Formula  Symmetry  Case  Theory  Remark  Maximum zone-center phonon frequency (no LO-TO splitting) [cm^-1]
C6H8N2O2  P21/c  at 1.5 GPa  r2SCAN+D3(BJ)  without LO-TO splitting  3193
Cd1 Se2 Zn1  No. 156  -  Stillinger-Weber (force field)  without LO-TO splitting  318
Bi1 V1 Zn1  No. 139  -  PET-MAD-S 1.6 (machine-learned potential)  without LO-TO splitting  262
Li1 Ni1 Sc1 Si1  No. 216  -  MACE-MPA-0 (machine-learned potential)  without LO-TO splitting  460
C14H18Br2At2N2  No. 2  -  PET-MAD-S 1.6 (machine-learned potential)  without LO-TO splitting  3179
CsKH2I4  I422  -  PET-MAD-S 1.6 (machine-learned potential)  without LO-TO splitting  842
tetragonal Heusler MnRh2Sb  -  -  SevenNet-0 (machine-learned potential)  doubtful: it relaxed to a cell whose proportions differ from the given one's by over 8%; without LO-TO splitting  175
Ga2 Ge1 In2 Se6 Sn1  No. 38  -  PET-OMat-S (machine-learned potential)  without LO-TO splitting  147
Ti3GaVSe8  R3m  -  PET-OMat-S (machine-learned potential)  without LO-TO splitting  309
Ge2 La1 Pt2 Ti1  No. 164  -  SevenNet-l3i5 (machine-learned potential)  without LO-TO splitting  212
Ba1 Bi1 Ca1  No. 129  -  PBEsol+D3(BJ)  without LO-TO splitting  207
BiGaO3  R-3c  -  PBEsol  without LO-TO splitting  681
Au2 S4 Si1 Zn1  No. 82  -  PET-MAD-S 1.6 (machine-learned potential)  without LO-TO splitting  470
Co1 Pd2 Pt1  No. 25  -  r²SCAN  without LO-TO splitting  214
Ag1 Ga2 P1 Se2  No. 119  -  PET-OMat-S (machine-learned potential)  without LO-TO splitting  339
Hg1 P2  No. 194  -  rev-vdW-DF2  without LO-TO splitting  518
Co6 Nb4 Ta3  No. 166  -  MACE-MPA-0 (machine-learned potential)  without LO-TO splitting  259
Co4 Nb5 W1  No. 123  -  HSE06  without LO-TO splitting  253
Al4 Ga3 In1 N2 Sb6  No. 8  -  SevenNet-0 (machine-learned potential)  without LO-TO splitting  402
C3 Mo2 Ta4  No. 156  -  PET-OMat-S (machine-learned potential)  without LO-TO splitting  652
Co1 Hf1 Si2 Ta1  No. 119  -  r²SCAN  doubtful; without LO-TO splitting  549
C34H28N4  No. 12  at 3 gigapascals  rVV10  without LO-TO splitting  3191
Al1 Fe2 Mn1  No. 123  -  LDA  without LO-TO splitting  398
Al1 As1 Ga1 P1  No. 25  -  PBEsol  without LO-TO splitting  423